DFT results

r2SCAN run on CaTl3 (space group Pm-3m) finished: optical absorption per unit volume of a small spherical particle in water between 400 and 700 nm = 17 μm²/μm³, optical absorption per unit volume of a small spherical particle in water between 700 and 1350 nm = 1.6 μm²/μm³
r2SCAN run on Pd2Ti3Zn (space group P4mm) finished: optical absorption per unit volume of a small spherical particle in water between 400 and 700 nm = 16 μm²/μm³, optical absorption per unit volume of a small spherical particle in water between 700 and 1350 nm = 5.2 μm²/μm³
r2SCAN run on AlPt6Ta (space group P4/mmm) finished: optical absorption per unit volume of a small spherical particle in water between 400 and 700 nm = 7.2 μm²/μm³, optical absorption per unit volume of a small spherical particle in water between 700 and 1350 nm = 2.4 μm²/μm³
r2SCAN run on Ag3Al2Au8 (space group P2/m) finished: optical absorption per unit volume of a small spherical particle in water between 400 and 700 nm = 26 μm²/μm³, optical absorption per unit volume of a small spherical particle in water between 700 and 1350 nm = 2.0 μm²/μm³
r2SCAN run on CaIr2Ti2 (space group I4/mmm) finished: optical absorption per unit volume of a small spherical particle in water between 400 and 700 nm = 13 μm²/μm³, optical absorption per unit volume of a small spherical particle in water between 700 and 1350 nm = 6.9 μm²/μm³
r2SCAN run on C2TiV2 (space group Immm) finished: optical absorption per unit volume of a small spherical particle in water between 400 and 700 nm = 15 μm²/μm³, optical absorption per unit volume of a small spherical particle in water between 700 and 1350 nm = 5.3 μm²/μm³
r²SCAN+rVV10 run on BaSn2Te4 (space group I422) finished: optical absorption per unit volume of a small spherical particle in water between 400 and 700 nm = 15 μm²/μm³, optical absorption per unit volume of a small spherical particle in water between 700 and 1350 nm = 7.5 μm²/μm³
r2SCAN run on LaPd2 (space group P6/mmm) finished: optical absorption per unit volume of a small spherical particle in water between 400 and 700 nm = 13 μm²/μm³, optical absorption per unit volume of a small spherical particle in water between 700 and 1350 nm = 6.0 μm²/μm³
r2SCAN run on MgZrNi4 (space group F-43m) finished: optical absorption per unit volume of a small spherical particle in water between 400 and 700 nm = 16 μm²/μm³, optical absorption per unit volume of a small spherical particle in water between 700 and 1350 nm = 3.9 μm²/μm³
r2SCAN run on CaPd3 (space group R-3m) finished: optical absorption per unit volume of a small spherical particle in water between 400 and 700 nm = 21 μm²/μm³, optical absorption per unit volume of a small spherical particle in water between 700 and 1350 nm = 4.8 μm²/μm³
r2SCAN run on AlGaV6 (space group Pm-3) finished: optical absorption per unit volume of a small spherical particle in water between 400 and 700 nm = 11 μm²/μm³, optical absorption per unit volume of a small spherical particle in water between 700 and 1350 nm = 4.2 μm²/μm³
r2SCAN run on PrPtSn (space group P-62m) finished: optical absorption per unit volume of a small spherical particle in water between 400 and 700 nm = 11 μm²/μm³, optical absorption per unit volume of a small spherical particle in water between 700 and 1350 nm = 3.3 μm²/μm³